Calculated properties

- In3Al2P4As [Imm2], (010) surface, 6.1 Å film: DFT (PBEsol) conduction band minimum below the vacuum level 4.94 eV
- YPSe4 [P-1], sheet, 1 layer: r²SCAN+D3(BJ) conduction band minimum below the vacuum level 4.45 eV
- Bi2Sb2S3Se3, two-dimensional structure: hybrid DFT (HSE06) (remark: doubtful) conduction band minimum below the vacuum level 4.40 eV
- SrCaI4 [P2/m], sheet, 1 layer: HISS+SOC conduction band minimum below the vacuum level 2.35 eV
- In2HfCl2Br4 [C2/m], (001) face, 6.0 Å thick: HISS+SOC conduction band minimum below the vacuum level 3.23 eV
- Pb2SnS2Te [P-3m1], (11-20) face, 8.5 Å thick: hybrid DFT (HSE06) conduction band minimum below the vacuum level 3.24 eV
- MgHg3ZnTe5 [R3m], (11-20) face, 9.1 Å thick: r²SCAN+D3(BJ) conduction band minimum below the vacuum level 3.98 eV
- HgZn4S2Te3 [R3m], (11-20) face, 4.1 Å thick: DFT (LDA) conduction band minimum below the vacuum level 3.17 eV
- BeHgS2 [Pmn2_1], (010) face, 7.6 Å thick: TM conduction band minimum below the vacuum level 3.84 eV
- AgH3NBr [P2_1/m], (010) face, 8.9 Å thick: rev-vdW-DF2 conduction band minimum below the vacuum level 2.96 eV
- K3InBr4 [I4/mmm], (100) face, 9.8 Å thick: DFT (PBEsol) conduction band minimum below the vacuum level 1.95 eV
- SnGeBi2Se5 [Cm], (010) surface, 8.7 Å film: optB86b-vdW conduction band minimum below the vacuum level 4.46 eV
- CsRbH2Cl4 [I422], (100) face, 10.7 Å thick: hybrid DFT (HSE06) conduction band minimum below the vacuum level 1.33 eV
- MgPb4Se5 [C2/m], (110) surface, 12.0 Å film: WC conduction band minimum below the vacuum level 3.46 eV
- HfO2 (hafnium(IV) oxide) [C2/m], (110) face, 8.9 Å thick: TM conduction band minimum below the vacuum level 2.67 eV [lab value: HfO2 (phase not stated): electron affinity 2.5 eV]
- Mg2Zn3Se5 [I-4m2], (100) surface, 4.1 Å film: HISS conduction band minimum below the vacuum level 3.05 eV
- La2TaN3O [Immm], (100) surface, 9.9 Å film: DFT (PBEsol) conduction band minimum below the vacuum level 2.25 eV
- ordered Mg0.5Zn0.5S [P3m1], (11-20) face, 7.8 Å thick: DFT (r2SCAN) conduction band minimum below the vacuum level 2.98 eV
- Al3AsSb2 [I-4m2], (100) face, 8.5 Å thick: hybrid DFT (HSE06) conduction band minimum below the vacuum level 4.00 eV
- tetragonal silver tantalate, (100) face, 8.3 Å thick: mTASK conduction band minimum below the vacuum level 2.69 eV
- Cs3AuO (caesium auride oxide) [P6_3/mmc], (10-10) face, 13.4 Å thick: vdW-DF3-opt1 conduction band minimum below the vacuum level 1.76 eV
- B3 aluminium arsenide, (110) face, 8.0 Å thick: PBEsol+D3(BJ) conduction band minimum below the vacuum level 4.26 eV [lab value: AlAs (F-43m): electron affinity 3.5 eV (approximate value)]
- RhGaSe3, neutral selenium-site vacancy (next to 1 Ga and 3 Rh) in a sheet, cell size N_atoms = 20: hybrid DFT (HSE06) (remark: doubtful) conduction band minimum below the vacuum level 4.29 eV
- LaBrI2 [P2_1/m], (001) face, 22.5 Å thick: hybrid DFT (HSE06) conduction band minimum below the vacuum level 3.51 eV
- BiSb3Te6 [P2_1/m], (010) face, 6.4 Å thick: HISS conduction band minimum below the vacuum level 4.21 eV
- ZrTiSnS6 [R3], two-dimensional structure, 2-layer-thick film: TASK (remark: doubtful: the cells may differ in a second way, such as a distortion that only some of them made, so their differences needn't come from the stated change) conduction band minimum below the vacuum level 5.82 eV
- NbTeSeI2 [C2/m], two-dimensional structure, 2-layer-thick film: HSEsol conduction band minimum below the vacuum level 3.78 eV
- LaCuO3 [Pbcm], (110) surface, 7.6 Å film: vdW-DF3-opt2 conduction band minimum below the vacuum level 3.82 eV
- MoAlN2 [P3m1], (11-20) face, 6.0 Å thick: hybrid DFT (HSE06) conduction band minimum below the vacuum level 3.24 eV
- Ga3AlAs2Sb2 [Cm], (010) face, 6.3 Å thick: DFT (r2SCAN) conduction band minimum below the vacuum level 4.73 eV
- CuBSSe [Cc], (010) face, 3.6 Å thick: DFT (PBEsol) conduction band minimum below the vacuum level 3.91 eV
- AgInSe2 [Pna21], (010) surface, 12.8 Å film: hybrid DFT (HSE06) conduction band minimum below the vacuum level 4.45 eV